Simulation summary

compound  symmetry  case  method  workfunction [eV]  experiment
GaIrTi$_6$(211) surface  Pm-3, no. 200  -  PBEsol  3.86  -
PSc$_3$(021) surface  Cmcm, no. 63  -  PBEsol  3.19  -
Nb$_6$TaW$_3$(110) surface  P2$_1$/m, no. 11  -  r2SCAN  3.82  -
Ti3Hg3B4  P-3m1  (0001) surface  r2SCAN  4.37  -
Zr3P  I-4  (130) surface  r2SCAN  3.25  -
ZrReSi  P4122  (100) surface  r2SCAN  4.46  -
Ge$_2$InY$_2$(201) surface  P4/mbm, no. 127  -  r2SCAN  3.85  -
B$_2$CoTa$_6$(20-21) surface  P-62m, no. 189  spin-restricted  r2SCAN  4.13  -
CCo$_2$Cr$_2$Se$_2$Si$_6$Th$_4$(001) surface  I4/mmm, no. 139  -  r2SCAN  4.70  -
HfNi$_2$Si$_2$(103) surface  I4/mmm, no. 139  spin-restricted  PBEsol  4.54  -
MgPtY(10-10) surface  P-62m, no. 189  -  r2SCAN  3.13  -
B$_2$Co$_2$Er(105) surface  I4/mmm, no. 139  spin-restricted  r2SCAN  3.37  -
BHf$_2$Si(110) surface  I4$_1$md, no. 109  -  r2SCAN  4.20  -
Ga$_3$Hf$_4$Lu$_2$N$_3$(310) surface  Cmcm, no. 63  -  r2SCAN  3.71  -
PPd$_4$(110) surface  Cmmm, no. 65  -  r2SCAN  4.49  -
InSnTe$_2$(114) surface  P4/mmm, no. 123  -  r2SCAN  4.39  -
Co$_3$Ni(102) surface  Pmma, no. 51  -  r2SCAN  4.80  -
Be$_2$OsRe$_3$Zr$_3$(110) surface  P4$_3$22, no. 95  -  r2SCAN  3.76  -
ZrTa2C2  R-3m  (0001) surface  r2SCAN  4.96  -
Zr6In2N  Fm-3m  (211) surface  r2SCAN  3.70  -
NbV$_2$W$_7$(11-2) surface  P2/m, no. 10  -  r2SCAN  4.79  -
ErIr2Pt  P4/mmm, tetragonal  (311)-oriented surface  PBEsol  4.15  -
InPdSn(111) surface  Fmmm, no. 69  -  r2SCAN  4.30  -
NbW$_9$(013) surface  P2/m, no. 10  -  r2SCAN  4.53  -
NZr(10-11) surface  P6$_3$/mmc, no. 194  -  r2SCAN  3.07  NZr (Fm-3m): work function = 3.9 eV
MnFeCoPt  F-43m  (110) surface  r2SCAN  4.84  -
STl(111) surface  Fm-3m, no. 225  -  r2SCAN  4.03  -
Mg$_2$PPd$_8$(001) surface  P4/mmm, no. 123  -  r2SCAN  5.14  -
ErZrIr6  P4/mmm, tetragonal  (111)-oriented surface  r2SCAN  4.17  -
Be$_2$Ni$_2$OsPa(221) surface  Cmmm, no. 65  spin-restricted  LDA  4.43  -
Be$_3$Ir$_4$Si(100) surface  I4/mmm, no. 139  -  r2SCAN  5.15  -
MgP$_2$Pd$_{11}$(112) surface  P4/mmm, no. 123  -  r2SCAN  4.87  -